{"compound": "Pt surface vacancy of Si-terminated Pt2Si(110) in the I4/mmm structure", "system": "without reconstruction, thermodynamically most stable termination", "method": "DFT-PBEsol", "remark": "not checked against measurements", "ΔE_f^eff vs. stoichiometric bulk at 300 °C [eV]": 0.59}
{"compound": "MoSi2", "space_group": "I4/mmm", "system": "Si vacancy", "method": "RPBE", "remark": "the same calculation in r2SCAN missed its lab check on diffusion in compounds; may not be converged with the cell's size", "effective energy of formation of the defect at 300 °C, stoichiometric crystal [eV]": 2.11}
{"compound": "adatom of lanthanum on the (101)-oriented surface of ThSi2-type LaSi2 terminated by silicon atoms", "system": "as-cleaved surface cell kept, top atoms shifted to the lowest minimum found", "method": "DFT (r2SCAN)", "remark": "not checked against measurements; its lowest form is La on Si's site plus Si adatom; uses lower magnetic states in which it wasn't relaxed; this form of the face wouldn't be stable in equilibrium", "ΔE_f^eff vs. stoichiometric bulk at 300 °C [eV]": 1.14}
{"compound": "Si vacancy on Ru/Si-terminated Pnma Ru2Si(100)", "system": "without reconstruction, thermodynamically most stable termination", "method": "DFT-PBEsol", "remark": "not checked against measurements; its lowest form is Ru vacancy plus Ru on Si's site; a lower form of the defect may exist; may depend on the cell's size; this ideal face wouldn't be stable in equilibrium", "ΔE_f^eff vs. stoichiometric bulk at 300 °C [eV]": 1.34}
{"compound": "the Ni adatom on Ni/Si-terminated δ-Ni2Si(101)", "system": "ideal cut, lowest-energy termination", "method": "RPBE", "remark": "not checked against measurements; uses lower magnetic states in which it wasn't relaxed", "ΔE_f^eff vs. stoichiometric bulk at 300 °C [eV]": 0.49}
{"compound": "surface Nb vacancy on C40 NbSi2(10-12) with Si termination", "system": "without reconstruction, thermodynamically most stable termination", "method": "RPBE", "remark": "not checked against measurements; may depend on the cell's size; uses lower magnetic states in which it wasn't relaxed; this ideal face wouldn't be stable in equilibrium", "ΔE_f^eff vs. stoichiometric bulk at 300 °C [eV]": 1.09}